Calculated properties

wurtzite Ga₀.₆₇Sc₀.₃₃N(0001) film sandwiched between Ir-terminated IrAl(001) electrodes under short-circuit conditions, 8 cation planes thick, ordered alloy with zigzag chains of the rarer cation, CsCl-type IrAl strained to fit the film, abrupt single-domain model | PBEsol on r2SCAN+rVV10 geometries (remark: not checked against measurements) | out-of-plane electric field in the film (negative when opposite to the polarization) -1.0 MV/cm